DFT results

| crystal | symmetry | case | theory | remark | result |
|---|---|---|---|---|---|
| Ru3CuAl2 | P3m1 | - | GGA-PBEsol | without LO-TO splitting | highest-frequency Γ mode without LO–TO splitting 363 cm⁻¹ |
| Fe7Al | Fm-3m | cell parameters taken from Ni7Al | GGA-PBEsol | doubtful | magnetic moment per atom 0.81 μB/atom |